Computed values

When an O atom (in O2Ru; bonded to Ru, and to Si of the surface) of reacted RuO4 (split into ORu (on Si) and 3 × O (on Si)) on Si(100)-(2×1):H,NH₂ with one of each on every dimer and all NH₂ along the same edge of the row (adsorbed at an areal density of 0.85/nm²) is calculated with r²SCAN ΔSCF on r²SCAN+rVV10 geometries (remark: not checked against measurements; other products may be lower), the core-level O 1s binding-energy shift (relative to O bonded to Ru in gaseous RuO4) is -5.68 eV, the initial-state part of the O 1s shift (relative to O bonded to Ru in gaseous RuO4) is -3.70 eV and the final-state (screening) part of the O 1s shift (relative to O bonded to Ru in gaseous RuO4) is -1.98 eV. When the bond-breaking step N₂H₄* → NH₂NH* + hydrogen adatom on molybdenum (321) with a preadsorbed N(CH₃)₂ density of 3.6 nm⁻² (periodic surface cell of 1.11 square nanometres) is calculated with optB88-vdW//rev-vdW-DF2 (remark: the same calculation in rev-vdW-DF2 missed its lab check on clean surfaces' barriers), the activation barrier from the adsorbed reactant is 0.54 eV, the reverse activation barrier from the separately adsorbed products is 1.97 eV and the energy of the transition state less that on the clean surface, both relative to the gas is 0.56 eV.